First-principles data

r²SCAN+rVV10 run on wurtzite AlN co-doped with Li (4.17% of cation sites) and V (4.17% of cation sites), relaxed lattice parameters and positions (zero stress), one Al44Li2V2N48 SQS, no configurational averaging finished: effective coordination number around Al = 3.9, mean interatomic distance from Al to its bonded neighbors = 1.886 angstrom, effective coordination number around Li = 3.9, mean interatomic distance from Li to its bonded neighbors = 2.030 angstrom, effective coordination number around V = 3.9, mean interatomic distance from V to its bonded neighbors = 1.821 angstrom
r²SCAN-D4//ωB97X-D3(BJ) run on vapor-phase BCl2(NH3) splitting into neutral BCl2 and NH3 fragments (remark: not checked against measurements) finished: BDE(0 K) = 1.10 eV
scalar-relativistic r²SCAN run on an isolated pair of neutral Ni and Cd atoms, lowest electronic state found, head-on collision, by centre-of-mass energy (remark: not checked against measurements) finished: apsis of the collision at 1000 eV = 0.613 angstrom, apsis of the collision at 3000 eV = 0.4421 angstrom
ωB97M-V/SMD//B3LYP-D4 run on Al-N bond breaking by NH3(aq) in AlN modeled as an Al(OH)2(H2O)-NHAl(OH)2(H2O) cluster, with 3 extra explicit water molecules and 1 M etchant, route where the new group first attaches to the metal (remark: this method missed its lab check; the metal has fewer neighbors than in many solids, so may react far more easily than its film; the metal may hold too few waters; ωB97M-V's barriers on metals are below measured ones; forms with a further bridge, which can be much lower, were left out) finished: Gibbs free energy barrier at 25 °C (largest rise from the reactants or any preceding minimum) = 66.1 kJ mol⁻¹, log₁₀(k_TST/s⁻¹) per bond (25 °C, [etchant] = 1 M) = 1.2
harmonic transition-state theory on optB88-vdW//rev-vdW-DF2 run on *COOH → *CO + *OH on the Si-terminated (111) facet of CoSi2 (remark: the same calculation in rev-vdW-DF2 missed its lab check on barriers) finished: log₁₀ of the forward rate constant kf (s⁻¹) at 200 °C = 6.2, log₁₀ of the forward rate constant kf (s⁻¹) at 300 °C = 7.5, log₁₀ of the forward rate constant kf (s⁻¹) at 400 °C = 8.4, log10 of the reverse rate constant in s⁻¹ at 300 °C, per site at unit coverages = -2.2
ωB97M-V/SMD//B3LYP-D4 with no outer waters run on [MoOF2(OH)2]- in aqueous media, distorted trigonal bipyramidal, doublet finished: Mo IAO atomic charge = 1.89 e, average F ligand charge (IAO) = -0.63 e, IAO charge on the oxo ligand = -0.65 e, mean IAO fragment charge per hydroxido ligand = -0.50 e, IAO charge on the most positive H = 0.392 e, integrated spin density on Mo = 0.96
r²SCAN+rVV10 run on Ge-substituted Pca2₁ Hf0.5Zr0.5O2, 6.25% of cation sites, ε = 0% (biaxial), (001) film, Hf15Zr15Ge2O64 SQS supercell, uniform P reversal, spacer and polar layers trading places finished: average volume per cation in the transition-state structure = 33.45 Å³, computed bandgap energy (at the transition state) = 4.67 eV
B3LYP-D4/C-PCM run on Si(OH)3-OSiH3 cluster model of SiO2 at the second transition state of Si–O cleavage by F⁻(aq), 6 further explicit waters, etchant at 1 mol/L, associative path; at this point: Si-O breaks finished: Si–O_LG distance (LG: leaving group) = 2.294 angstrom, imaginary frequency (absolute value) = 178 cm-1
LC-ωPBE-D3(BJ)/SMD//B3LYP-D4 run on oxidation of the Si–Ge bond in the SiGe cluster model Si(SiH3)2(OH)-GeH3 by HO2⁻ in water, microsolvated by 3 additional H2O, c(etchant) = 1 mol/L, oxidation in multiple steps (remark: this method missed its lab check; ωB97M-V's barriers for Ge and SiGe are far above those from measured etch rates) finished: Gibbs free energy barrier at 25 °C (largest rise from the reactants or any preceding minimum) = 44.6 kJ mol⁻¹, log₁₀(k_TST/s⁻¹) per bond (25 °C, [etchant] = 1 M) = 5.0
r2SCAN run on the W2N (fcc metal with ordered N in half of its octahedral holes)(001) / bcc W(110) junction, listed from the bottom up, matched at 3:8 surface cells, strained by up to 2.3%, each crystal's close-packed rows turned from the last one's by 8° (remark: an idealized interface; a lower structure may exist) finished: interlayer spacing (between the lower W2N and the upper W) = 2.66 Å, N–W distance of closest approach between W2N and the W on top of it = 3.47 angstrom, shortest W-W distance (between the lower W2N and the upper W) = 2.67 Å
PBEsol run on wurtzite-structure Al0.75Sc0.25N with 6.25% cation-site occupancy by silicon and 2.08% charge-compensating metal-site vacancies, relaxed lattice parameters and positions (zero stress), one Al32Sc12Si3N48 SQS, no configurational averaging (remark: the same calculation in r2SCAN+rVV10 missed its lab check) finished: thickness coupling coefficient kt² = 18.1 %
ωB97M-V//ωB97X-D3(BJ) run on gas-phase dissociation (CF3)2C=CH2⁻ → CF3C(CF2)CH2⁻ + F, parent molecule: hexafluoroisobutene (remark: not checked against measurements) finished: D(0 K) = 4.08 eV
r²SCAN+rVV10 run on coincidence interface of Si-terminated CoSi2(111) with Ta-terminated WC-type TaN(0001), coincidence-site match of 7:12 surface cells, θ = 10.9°, TaN strain -2.2%, -2.2% (remark: not checked against measurements; an idealized interface) finished: work of separation for cleavage within the CoSi2, with its interfacial layer left attached = 3.46 J m⁻²
harmonic transition-state theory on RPBE//rev-vdW-DF2 run on Al(CH3)2ClI(a) → Al(CH3)2I(a) + Cl(a) on the Al-terminated (001) face of θ-CuAl2 (remark: a lower path, on which other bonds change too, may exist) finished: log₁₀ of the forward rate constant kf (s⁻¹) at 200 °C = 4.6, log₁₀ of the forward rate constant kf (s⁻¹) at 300 °C = 5.9, log₁₀ of the forward rate constant kf (s⁻¹) at 400 °C = 6.9, log10 of the reverse rate constant in s⁻¹ at 300 °C, per site at unit coverages = 5.7
RPBE ΔSCF on r²SCAN+rVV10 geometries run on Mo(110), with half a layer of O in threefold hollows (2×1), C atom (in C6H13S; bonded to 2 H, C and S) of reacted HexSH (split into C6H13S (on Mo) and H (on Mo)), coverage 0.89 per nm² (remark: its lab check passed, but had no case like this; other products may be lower) finished: binding energy Eb of the carbon 1s level with respect to the Fermi energy after calibration to one experimental line = 284.57 eV
r2SCAN run on InGaZnO4 (space group P2/m), interstitial H next to interstitial O, with its cations ordered, net spin 1 μB at charge +2 and 0 μB at charge +1, in a metastable form at charge +1 (remark: the pair isn't bound at some charges; one charge would lose its carrier to a band; such values missed their lab check) finished: lattice relaxation energy in charge state +1, starting from the relaxed structure of charge state +2 = 1.20 eV
CCSD(T)//ωB97X-D3(BJ) run on loss of O⁻ from HOCO on gas-phase electron attachment to leave neutral C(OH), parent molecule: hydroxyformyl radical (remark: not checked against measurements) finished: reaction threshold energy from thermochemistry at 0 K = 5.12 eV
r²SCAN+rVV10 run on fluorine-passivated wurtzite ZnO(10-10) with 11.9 fluorine atoms per nm², ligand transfer F* + AlCl(CH3)2 → CH3* + AlFCl(CH3), which hands CH3 to a top Zn atom (originally bonded to 4 F and 1 O; already with 1 CH3 in place of as many F; already 4.5 Å from its original site), periodic surface cell, 1.34 nm² in area (remark: the surface is metastable, as it has a lower form) finished: d(C–Zn) of the new bond in the product = 2.18 angstrom
RPBE on r²SCAN geometries run on NW (space group Pm-3m, #221), Ag substitutional on W (remark: not checked against measurements) finished: E_sol(Ag), μ_Ag = E_bulk(Ag), μ_W = E_bulk(W) = 4.47 eV
detailed balance with unit sticking on rev-vdW-DF2 run on cyclo[CH2CH2CH2CHCH] adsorbed on Si-terminated C49-TiSi2(021) (axes a < c < b) (remark: this method missed its lab check on binding energies) finished: log10 of the thermal desorption rate constant k_des in s⁻¹ at 200 °C = 5.2, log10 of the thermal desorption rate constant k_des in s⁻¹ at 300 °C = 7.4, log10 of the thermal desorption rate constant k_des in s⁻¹ at 400 °C = 8.9
PBEsol run on AlCo (space group Pm-3m, #221), unsupported 0.2-nm-thick nanosheet with (110) faces, made, 1 ML thick finished: Fermi-level DOS per atom = 1.60 states/(eV atom)
ωB97M-V//ωB97X-D3(BJ) run on gas-phase dissociative ionization e⁻ + In(O)Me → InMe⁺ + O + 2 e⁻ (remark: not checked against measurements) finished: reaction threshold energy from thermochemistry at 0 K = 10.69 eV
PBEsol on r²SCAN+rVV10 geometries run on substrate-free ZrO2 film with a thickness of 6 cation layers, cut parallel to the (001) plane of the polar Pca21 crystal, polar axis c, 1×2 cell, with 2 × (OH⁻ added on the positive face and H⁺ added on the negative face), doped with 2 N for O and 1 O vacancy per 53 Å² cell, dopants in the middle layers (remark: not checked against measurements; the doped film is only metastable; sensitive to the arrangement of H; its sign can depend on which middle layer the dopants took) finished: doping-induced change in the vacuum level difference (positive polar surface minus negative polar surface) = 0.15 eV
r²SCAN+rVV10//rev-vdW-DF2 run on cyclic C(C(CH3)2)CHCHC(CH3)(O)CHCH adsorbed on Ru(10-11) (remark: the same calculation in rev-vdW-DF2 missed its lab check) finished: ΔE_form with CH4, H2O and H2 gases as the energy reference = 7.08 eV
r2SCAN run on extra Pb atom in fluorosilicate glass (SiOF) with 7% F, in charge state +1, mean value across supercells (remark: the glass is a bond-switching model) finished: Bader charge of Pb at the migration saddle point = 0.88 e, M_tot at the migration TS = 1 μB, nearest-neighbour distance of Pb at the migration saddle point = 2.44 angstrom, network deformation energy of the glass in the activated state of the diffusion hop = 0.96 eV
HSE06 (relaxed in HSE06) run on Cl on O's site in amorphous In-Ga-Zn oxide (In:Ga:Zn = 1:3:6), mean over sites (remark: a learned potential made the glass; not checked against measurements; some of its traps are shallow in r2SCAN, and may ionise in a larger cell) finished: transition level (+/−) below Ec = -0.33 eV
r²SCAN+rVV10 run on α-cristobalite SiO2(101) with 4.9 single silanols per nm², gain peak (mostly the bend of OH bonded to Hf and Si) in the infrared difference spectrum (after less before, reacting groups only, field normal to the surface, 20 cm-1 line width) of the step O-HfCl3* + N2H4 → O-HfCl2(NHNH2)* + HCl (earlier: HfCl4 binds at O-H and loses Cl as HCl), 1.6 nm² cell (remark: not checked against measurements; the product may have lower forms) finished: integrated absorption intensity A gained per cell, as for one IR line of equal height = 350 km/mol
r²SCAN+rVV10//rev-vdW-DF2 run on CH3CHCH2* on the Mo/N-terminated β-Mo2N(001) surface (remark: the same calculation in rev-vdW-DF2 missed its lab check on binding energies) finished: free energy of adsorption with harmonic vibrational contributions at 200 °C and 10 Pa = -0.42 eV, free energy of adsorption with harmonic vibrational contributions at 300 °C and 10 Pa = -0.13 eV, free energy of adsorption with harmonic vibrational contributions at 400 °C and 10 Pa = 0.15 eV
r²SCAN with HSE06 band edges run on 4H-CSi (space group P6_3mc, #186), Pb substitutional on C, substitution at the 2b Wyckoff site, 4-fold coordinated by silicon, mean distance 1.88 Å, chemical potentials set to those of the pure elements (remark: not converged with the cell's size; not checked against measurements) finished: formation energy (EF = Eg/2) = 9.86 eV, most stable charge state with the Fermi level at midgap = 0.00 e
r2SCAN run on amorphous In-Zn oxide (In:Zn = 5:1), In atom (bonded to 6 O; 2.54 Å from the defect) (the higher in shift of 2 such) at interstitial H (charge +1; as a hydroxyl; nearest metals Zn at 2.2 Å, In at 2.5 Å, In at 2.5 Å, Zn at 2.7 Å and In at 2.8 Å) (remark: not checked against measurements; a learned potential made the glass; without the cell's charged background, about 0.2 eV higher per unit of positive charge; with the core hole its sign may differ) finished: initial-state In 1s core-level binding energy shift relative to the In average in the defect-free film = -0.05 eV, initial-state In 1s core-level binding energy shift relative to the same atom in the defect-free structure = 0.12 eV
r2SCAN run on RhSi (space group Pnma, #62), unsupported 0.32-nm-thick nanosheet with (001) faces, made, 4-atomic-layer slab, Si-terminated on both sides, unrelaxed spacing of 0.93 Å to the subsurface Rh layer (remark: the relaxation wasn't fully converged; magnetic here, unlike the bulk, perhaps spuriously) finished: separation of atomic planes 1 and 2 from the top after relaxation = 0.300 angstrom, separation of atomic planes 2 and 3 from the top after relaxation = 1.087 angstrom, separation of atomic planes 3 and 4 from the top after relaxation = 0.300 angstrom
PBEsol run on a 5-atom Pt cluster on bare cubic TaN(100), distorted, lowest heaped or upright form (remark: a soft, vacancy-free slab, unlike the real crystal) finished: shortest intracluster Pt–Pt distance = 2.48 angstrom, minimum distance to surface N atoms = 2.09 angstrom, sum of the Bader charges of the cluster atoms = -1.88 e, Hirshfeld-partitioned net spin moment on the supported cluster = 0.0 μB, binding energy of the cluster to the surface, relative to the free cluster in the same frozen geometry (positive if bound) = 14.05 eV